Computed values

[rev-vdW-DF2] Si-terminated hexagonal MoSi2(10-11) with subsurface interstitial H, most stable subsurface site at depths of 2.15 to 4.3 Å, 1.4 H per nm²: vertical position of H above the clean surface's outermost atoms = -3.31 Å, H–Si nearest-neighbour distance = 1.77 Å, H–Mo nearest-neighbour distance = 1.83 Å, Bader effective charge of H = -0.50 e
[ωB97M-V/SMD//B3LYP-D4] the transition state in the aqueous cleavage of the Ga-O bond of Ga(OH)2(H2O)-OZn(OH)(H2O)2 (a cluster model of an oxide of In, Ga, Zn or Sn, such as IGZO or ITO) by H3PO4, 3 further explicit waters, etchant at 1 mol/L, direct path with no adduct; at this point: Ga-O forms, Ga-O breaks and H transfer: Ga(central)–O(leaving) Wiberg index = 0.38, intrinsic atomic orbital partial charge on the central gallium atom = 1.27 e, leaving-oxygen IAO charge = -0.82 e, Wiberg bond index of the forming Ga–O bond = 0.36
[r²SCAN+rVV10] adsorbate-free Co(0001), band of the C-H stretch of CH bonded to two C (2 modes per cell) at the reacting site after the step aniline → NHPh* + H* (aniline dissociates at a bond to H), cell area 0.8 nm² (remark: the product may have lower forms): average length of the stretching bonds = 1.093 Å, bond-projected interatomic force constant in Cartesian coordinates = 30.5 eV/Å²
[RPBE//rev-vdW-DF2] reaction Ir(Cp)* + H* → Ir* + CpH* on Ir(100) (remark: only an estimate, as no saddle converged): activation barrier from reactants adsorbed at infinite separation = 2.54 eV
[optB88-vdW//rev-vdW-DF2] reaction AlH3(N(CH3)3)* → AlH3* + N(CH3)3* on Ru(0001) precovered with 3.1 Me-amd per nm², 1.59 nm² cell, Me-amd: N,N'-dimethylacetamidinate (remark: the same calculation in rev-vdW-DF2 missed its lab check on clean surfaces' barriers; the barrier may be too high, as the path starts above the reactants' lowest state): activation energy from the adsorbed reactant = 0.67 eV, transition-state energy referenced to the vapour-phase reactant = -1.46 eV
[PBEsol on r²SCAN geometries] Ni2Al3 in P-3m1, vacancy-mediated migration of La, occupying the Al lattice site, associated with a missing Al atom (remark: not checked against measurements; activation energies built on it missed their lab check): migration barrier within the (001) plane = 2.74 eV, upper-bound activation energy for migration in three dimensions = 3.46 eV, highest saddle-point energy for solute jumps, relative to the most stable solute–vacancy pair = 2.74 eV
[PBEsol ΔSCF on r²SCAN+rVV10 geometries] amorphous HfO2 with 6.7 OH per nm², Cl atom (bonded to Si; accepting an H bond from O) of intact adsorbed SiMeCl3, coverage 0.84 per nm² (remark: its lab check passed, but had no case like this; one small patch, and a learned potential made the glass; at best metastable, as a reacted form is lower; a bond of the surface opens): Cl 2p3/2 core-level binding energy (CLBE, from the surface's pre-adsorption vacuum level, aligned to one measured peak) = 204.29 eV
[r²SCAN+rVV10] (Be, Sn)-codoped AlN in the rocksalt structure (25% and 25% of cation sites, respectively), fully relaxed Al24Be12Sn12N48 supercell, one special quasi-random structure: average Bader charge per Al atom = 2.53 e, average Bader charge per Sn atom = 2.24 e, average Bader charge per Be atom = 1.73 e, average Bader charge per N atom = -2.26 e
[r²SCAN+rVV10] Si(100)-2×1 surface saturated with H–Si–Si–OH dimers, all oriented the same way within a row, C atom (in C12H31MoN4; bonded to N and 3 C; one of 2 alike) of reacted Mo(NtBu)2(NMe2)2 (turned into C12H31MoN4 (with H from the slab, on O)), θ = 0.42 nm⁻² (remark: the surface is metastable, as it has a lower form; other products may be lower): carbon–nitrogen bond length = 1.44 Å, smallest bond length d(C–C) = 1.53 Å, max. C-C bond distance = 1.54 Å, Δz above the uppermost heavy atom of the adsorbate-free surface = 4.6 Å
[r²SCAN] ruthenium monosilicide (RuSi) in Pm-3m, Mo interstitial migration: molybdenum Bader net charge in the minimum-energy state = 0.08 e, Mo magnetic moment in the lowest-energy configuration = 0 μB, relaxation volume in the lowest-energy state = 29.5 Å^3, shortest Mo-Si distance in the lowest-energy state = 2.51 Å, shortest Mo-Ru distance in the lowest-energy state = 2.97 Å
[r²SCAN+rVV10//rev-vdW-DF2] WO(C2H5)Cl3* + H* -> WOCl3* + C2H6* on W (110) (remark: this method puts whole depositions too far uphill): ΔE_rxn (species adsorbed separately) = 0.04 eV
[r²SCAN+rVV10] a-Al2O3 functionalized with OH at 7.2 groups/nm², C atom (bonded to N and 3 C) of intact adsorbed Ta(NtBu)(NEt2)3, θ = 0.45 nm⁻² (remark: one small patch, and a learned potential made the glass; the surface is metastable, as it has a lower form; at best metastable, as a reacted form is lower): carbon–nitrogen bond length = 1.46 Å, smallest bond length d(C–C) = 1.53 Å, max. C-C bond distance = 1.54 Å, Δz above the uppermost heavy atom of the adsorbate-free surface = 2.3 Å
[binary-encounter-Bethe (BEB) theory on G0W0 levels//ωB97X-D3(BJ)] gaseous Y(OH)(OEt)2, name: diethoxo(hydroxo)yttrium (remark: not checked against measurements): peak electron-impact TICS = 22.7 Å², energy of the electron-impact ionisation cross-section maximum = 79 eV
[r²SCAN + harmonic transition-state theory] OsAl in Pm-3m, P migration by the interstitial mechanism (remark: not checked against measurements; most of the impurity would be trapped at vacancies, so a measured diffusivity would be lower): base-10 logarithm of the diffusivity D (m²/s) at 100 °C = -13.5, base-10 logarithm of the diffusivity D (m²/s) at 400 °C = -10.2, base-10 logarithm of the diffusivity D (m²/s) at 800 °C = -8.7, effective activation energy of diffusivity, −kB d(ln D)/d(1/T), at 400 °C = 0.55 eV, log₁₀ of the diffusivity prefactor in m²/s at 400 °C = -6.1
[a mean-field microkinetic model on r²SCAN+rVV10//rev-vdW-DF2 (worse than guessing on published processes)] thermal ALD of NiSi on Ni/Si-terminated NiSi(010) (axes b < a < c) from NiCp2, then SiHCl3, then H2, doses: 10 Pa for 2 s then 100 Pa for 10 s then 100 Pa for 10 s, with 5 s purges (remark: this model missed its lab check; growth from the precursor alone may be false; the model has no sink for the precursor's carbon, so any that stays limits growth; some by-products' volatility is assumed; saturation is unsure, as dense layers rebuild the surface; no growth of NiSi, with solid SiC favoured; that may be false, as this functional puts deposition too far uphill; not yet steady; a gap in growth may be false, as a full layer can jam in the model): net growth per cycle (GPC) of Ni at 300 °C = 0.00 atoms/nm², net growth per cycle (GPC) of Si at 300 °C = 0.00 atoms/nm²
[harmonic transition-state theory on RPBE//rev-vdW-DF2] MoF6* + Si* -> MoF5* + SiF* on Mo (111) (remark: the path may rise further; only an estimate, as no saddle converged): 200 °C forward rate constant per site at unit coverages, log10(k/s⁻¹) = 3.1, 300 °C forward rate constant per site at unit coverages, log10(k/s⁻¹) = 4.6, 400 °C forward rate constant per site at unit coverages, log10(k/s⁻¹) = 5.6, log10(k_rev/s⁻¹) at 300 °C, per site at unit coverages = -4.1
[r²SCAN+rVV10] hydroxylated α-cristobalite SiO2(101) (single silanols, 4.9 OH/nm²), band of the O-H stretch of weakly hydrogen-bonded OH bonded to Si (one mode per cell) at the reacting site before the step O-MoCl4* + H2S → O-MoCl3(SH)* + HCl (earlier: MoCl5 binds at O-H and loses Cl as HCl), cell area 1.6 nm² (remark: such values missed their lab check in r2SCAN+rVV10; rough for a hydrogen-bonded group): ν_anh (Morse estimate) = 3497 cm^-1
[HSE06] zinc-blende InP in F-43m, B on In's site next to interstitial H, charge 0, spin 1/2, about C3v symmetry, nucleus: B with 1 H at 1.27 Å and 3 P at 2.04 Å, part of the defect, 3.21 Å from the atom with the most spin (remark: this charge is never the stable one; in a test radical the isotropic part was over 25% off the all-electron value): principal ¹¹B hyperfine coupling constant of smallest magnitude = 88.4 MHz, principal ¹¹B hyperfine coupling constant with the second-largest absolute value = 88.4 MHz, ¹¹B principal hyperfine component Azz (largest in magnitude) = 131 MHz, core contribution to A_iso(¹¹B) = -16.2 MHz
[HSE06 on r²SCAN geometries] amorphous ternary oxide containing indium and gallium in a mole ratio of 2 to 1, In atom (bonded to 5 O at 2.04 to 2.29 Å), quenched, defect-free, sample ID 5 (remark: such values missed their lab check, which had only other elements; a learned potential made the glass): C_Q(¹¹⁵In) = 256 MHz
[HSE06 on r²SCAN geometries] amorphous Ga-Zn oxide (Ga:Zn = 1:1), Ga atom (bonded to 4 O; 3.04 Å from the defect) at an O vacancy holding one H (charge +1; as H on metal; the missing O was bonded to 1 Ga and 2 Zn; nearest metals Zn at 1.7 Å, Zn at 2.0 Å, Ga at 2.9 Å, Ga at 3.0 Å and Ga at 3.4 Å) (remark: such values missed their lab check; a learned potential made the glass): ⁷¹Ga QCC (C_Q) = 15.0 MHz
[r²SCAN+rVV10//rev-vdW-DF2] bond-breaking step that turns adsorbed CH3CC into adsorbed CH2CC plus hydrogen adatom on Si/Ti-terminated Ti5Si3(0001) (remark: the same calculation in rev-vdW-DF2 missed its lab check; run without spin, with rev-vdW-DF2's change with spin added; the program warned about an electronic state): activation energy from the adsorbed reactant = 1.51 eV
[optB86b-vdW on r²SCAN geometries] purple plague (AuAl2) in Fm-3m, substitutional Zr on the Au site (ZrAu) (remark: not checked against measurements): defect formation energy of dissolved Zr, chemical potentials fixed by bulk Zr and bulk Au = 3.31 eV
[PBEsol] platinum (Pt) in Fm-3m, freestanding 0.68-nm-thick (111)-oriented thin film, slab of 3 atomic layers, ordered H adlayer (7.5 atoms/nm²) on the top surface (remark: this method missed its lab check on elements' work functions): WF (avg. of top and bottom faces) = 5.79 eV
[PBEsol] diffusion of the pair of substitutional Cl and a vacancy on Co sites along the coincidence interface of Si-terminated CoSi2(111) with Si-terminated 3C-SiC(111), 9:13 heterointerface supercell, azimuthal angle 13.9°, misfit strain of 1.5% and 1.5% accommodated in SiC (remark: the same calculation in r2SCAN missed its lab check; an idealized interface): ΔE_seg (reference: same defect in bulk CoSi2, negative = segregation favored) = -2.29 eV
[r²SCAN+rVV10] HfO2:(Al,Nb) in the polar Pca2₁ phase, on 6.25% and 6.25% of cation sites respectively, biaxially strained (-2%) (001) film, single Hf28Al2Nb2O64 SQS, coherent polarization reversal by exchange of the polar and nonpolar spacer layers: VTS per cation = 31.82 Å^3, calculated band gap (at the transition state) = 3.56 eV
[rev-vdW-DF2] SiH2I2/iPr-dad-covered CoSi2(111) (Si-terminated, 0.7 iPr-dad/nm²), 1.49 nm² cell, iPr-dad: 1,4-diisopropyl-1,4-diazabutadiene: q_ads (Bader) = -0.01 e, ΔΦ_ads = 0.03 eV, highest harmonic wavenumber of the adsorbate = 2175 cm^-1
[r²SCAN] amorphous In-Ga-Zn oxide (In:Ga:Zn = 1:2:1), O atom (bonded to 3 In and 1 Ga; 3.57 Å from the defect) at an O vacancy holding one H (charge -1; as H on metal; the missing O was bonded to 1 In and 2 Zn; nearest metals Zn at 1.7 Å, Zn at 1.9 Å, In at 2.3 Å, Ga at 3.3 Å and Ga at 3.7 Å) (remark: such values missed their lab check; a learned potential made the glass; metals trap two of the electrons, and in HSE06 such forms are almost never as stable as charge +1): C_Q(¹⁷O) = 1.85 MHz, ηQ = 0.21
[rev-vdW-DF2] the reaction cyclo[C(CHCH2)CHCHCHCH]* → cyclo[C(CCH2)CHCHCHCH]* + H* on Ni-terminated δ-Ni2Si(100) (axes b < a < c) precovered with 15.3 Si per nm², 1.05 nm² cell (remark: the barrier may be too high, as the path starts above the reactants' lowest state): dTS(C-H), breaking bond = 1.65 Å, TS imaginary mode frequency with a frozen slab (absolute value) = 431 cm^-1, net adsorbate charge at the transition state from Bader analysis = -2.15 e, ΔE_ZPE‡ for the forward reaction = -0.17 eV
[r²SCAN molecular dynamics] bare TiN(100) + 11.2 H/nm², recoil ejection of NH3 from the surface, NH3 with 1 N-Ti bond to the surface given 1.129 eV of translational energy straight out along the normal, its N starting 0.49 Å under the highest atom, single run in a 0.71 nm² cell at 0 K (remark: may be off, as the trajectory didn't conserve energy well): maximum retarding force on the recoiling NH3 fragment = 0.89 eV/Å, Δz(NH3) at peak force = 0.45 Å, polar ejection angle θ of NH3 at the moment of escape = 14 deg, lateral KE of the ejected NH3 as it comes clear = 0.01 eV, ro-vibrational KE of NH3 upon detachment from the surface = 0.00 eV, substrate kinetic energy as NH3 escapes from the surface = 0.03 eV
[LC-ωPBE-D3(BJ)/SMD//B3LYP-D4] Al–Sb bond cleavage in AlCl2(H2O)-SbH2 (a cluster model of AlSb) by H3PO4 in aqueous solution, 3 additional explicit water molecules, 1 M etchant, pathway in which the metal first binds the incoming group (remark: this method missed its lab check; the change with temperature is unreliable; the metal has fewer neighbors than in many solids, so may react far more easily than its film; the metal may hold too few waters; ωB97M-V's barriers on metals are below measured ones): log10(k_Eyring/s⁻¹) per bond at 80 °C with 1 mol/L etchant = 7.9, log10(k_Eyring/s⁻¹) per bond at 160 °C with 1 mol/L etchant = 6.7
[PBEsol (partly with r²SCAN force constants) + T-matrix and Boltzmann transport] 4H-SiC in P63mc, Ca on C's site, 4H polytype, hexagonal (h) C site, charge +3, 1 unpaired electron, Ca relaxed off the site, no free-carrier scattering, 1e20 defects/cm³, averaged over directions (remark: the same calculation in r2SCAN missed its lab check on dopants that give free carriers; the defect's scattering is probably a little low; leaves out scattering by the defect's spin or reorientation; may not be converged in the phonon mesh; rough, as its electronic state depends on the k-points): lattice thermal conductivity at 300 K with defect scattering from force-constant changes only = 138 W m⁻¹ K⁻¹
[LDA on r²SCAN+rVV10 geometries] V_O point defect at the 180° DW on (010) in o-ZrO2 (Pca2_1), wall without tetragonal-mode reversal or polar-layer shift, moving with O kept inside its metal tetrahedron, one q = 0 defect per 54 Å² of wall, located at (0.25, 0.25, 0.25) in the non-polar parent cell, 4-fold O site (remark: not checked against measurements; may be far too low, as this method favours a form midway through the step): activation energy for the domain wall to step through the defect (easier direction) = 0.104 eV, activation energy for the domain wall to step through the defect (harder direction) = 0.104 eV, ΔE‡ for motion of the undefected domain wall, same area of wall = 0.174 eV